With GGA-PBEsol, we obtain for triclinic HfGe3O8 (space group P-1) (P-1 order with 41% unlike pairs) a relative energy vs. P2 ordering of 0.020 meV atom⁻¹.